Simulation summary

Mn<sub>2</sub>Fe<sub>3</sub>Pt<sub>2</sub>Ni<sub>3</sub> (P4mm, tetragonal), (110)-oriented surface, t<sub>film</sub> = 5.5 Å
functional: r2SCAN
remark: not the ground state
net magnetization: 2.09 μ_B/atom

Sc2N, (001) film, about 7 Å thick, with Ga for the outermost Sc
functional: PBEsol
average DOS within approximately ±0.2 eV of the Fermi level: 0.373 states/eV per atom

Cr<sub>12</sub>PdRh<sub>3</sub> (Fm-3, cubic)
functional: r2SCAN
atomic volume: 12.2 Å³ per atom

MoRh<sub>2</sub> (Pnma, orthorhombic), (001)-oriented surface, t<sub>film</sub> = 12.3 Å
functional: HSE06
remark: doubtful: it includes the strain energy of another functional's geometry
E<sub>surf</sub>: 3.00 J/m^2

AgBrCl (Cm, monoclinic), 2D sheet, 2 layers thick
functional: optB86b-vdW
average DOS within approximately ±0.2 eV of the Fermi level: 0.697 states/eV per atom

Pd<sub>5</sub>Se<sub>4</sub> (P2<sub>1</sub>/c, monoclinic)
functional: PBEsol
bulk modulus: 122 GPa

Ba<sub>2</sub>LaNbO<sub>6</sub> (C2/m, monoclinic), Ga substitutional on Nb, substituted fraction x = 1/4
functional: PBEsol
ΔE<sub>sub</sub>: 7.77 eV

Ca<sub>2</sub>HgSn (Fm-3m, cubic), (110)-oriented surface, t<sub>film</sub> = 16.0 Å
functional: PBEsol
remark: doubtful: the k-mesh, or the interpolation on it, may be too coarse
work function: 3.22 eV

BaSrZn<sub>2</sub> (R3m, rhombohedral), neutral Zn monovacancy (site 1 of 2), 28-atom host supercell
functional: r2SCAN
mean radial displacement of the defect's first coordination shell (positive outward): 0.168 Å
maximum host-atom displacement Δr<sub>max</sub>: 0.169 Å

AlB2-type VB<sub>2</sub>
functional: LDA
average DOS within approximately ±0.4 eV of the Fermi level: 0.406 states/eV per atom

BaCuO6I (P312)
functional: PBEsol+DMFT
largest lasting magnetic moment of any d shell in the paramagnetic regime: 1.587 μB
largest equal-time local magnetic moment of any d shell: 1.677 μB

Cu<sub>2</sub>HgSiS<sub>2</sub>Se<sub>2</sub> (Fmm2, orthorhombic)
functional: HSE06
theoretical maximum bandgap in the neighbourhood of the Fermi energy: 1.348 eV
theoretical E<sub>gap</sub> (HOMO-LUMO): 1.348 eV

RhNi<sub>3</sub>Al<sub>4</sub> (P4/mmm, tetragonal), Co substitutional on Ni (site 1 of 2), substituted fraction x = 1/12
functional: HSE06
average DOS within approximately ±0.4 eV of the Fermi level: 0.339 states/eV per atom

KSO<sub>4</sub> (P-1, triclinic), neutral O interstitial, 24-atom host supercell
functional: GW (G₀W₀@r²SCAN)
theoretical maximum bandgap in the neighbourhood of the Fermi energy: 8.369 eV
theoretical E<sub>gap</sub> (HOMO-LUMO): 8.369 eV

Y<sub>8</sub>Ag<sub>2</sub>Ga, (100)-oriented film, around 8 Å in thickness, indices relative to the ordered structure's axes, outermost Ag exchanged for Cu
functional: r2SCAN
work function: 3.09 eV

CaCoS<sub>2</sub>O<sub>8</sub> (C2/m, monoclinic)
functional: PBE0-1/3
theoretical maximum bandgap in the neighbourhood of the Fermi energy: 7.437 eV
theoretical E<sub>gap</sub> (HOMO-LUMO): 7.437 eV
maximum atom-resolved spin moment: 2.731 μB

RbICl (P-1, triclinic), (100)-oriented surface, t<sub>film</sub> = 4.6 Å
functional: r²SCAN+D3(BJ)-ATM
E<sub>surf</sub>: 0.22 J/m^2

Sb<sub>2</sub>AsS<sub>2</sub> (C2/m, monoclinic), Au substitutional on Sb (3-fold site), substituted fraction x = 1/12
functional: HSE06+D3(BJ)
remark: doubtful
theoretical maximum bandgap in the neighbourhood of the Fermi energy: 0.322 eV

In<sub>6</sub>O (R-3m, rhombohedral), N substitutional on O, substituted fraction x = 1/4
functional: PBEsol
average DOS within approximately ±0.4 eV of the Fermi level: 0.396 states/eV per atom

TiNbMo<sub>4</sub>Ru<sub>2</sub> (R-3m, rhombohedral), (11-20)-oriented surface, t<sub>film</sub> = 4.4 Å
functional: HISS
theoretical VBM–CBM gap: 0.00 eV

Y<sub>2</sub>PdGa (Fm-3m, cubic)
functional: HSE06
remark: doubtful: it includes the strain energy of another functional's geometry
formation energy from the elements: -0.84 eV/atom

Rh<sub>8</sub>Al (I4/mmm, tetragonal), neutral Rh monovacancy (next to 1 Al and 11 Rh), supercell size: 27 atoms, chemical potential limit: Rh-rich
functional: HSE06
remark: doubtful: it includes the strain energy of another functional's geometry
formation energy E<sub>f</sub>: 1.96 eV

In<sub>5</sub>Ga<sub>2</sub>As<sub>7</sub> (R3m, rhombohedral), neutral As monovacancy (site 3 of 7), 42-atom supercell, referenced to the pure elements
functional: LDA
remark: doubtful: it includes the strain energy of another functional's geometry
formation energy E<sub>f</sub>: 2.48 eV

Ni<sub>5</sub>Ge (Cmme, orthorhombic), (110)-oriented surface, t<sub>film</sub> = 6.0 Å
functional: HSEsol
net magnetization: 0.66 μ_B/atom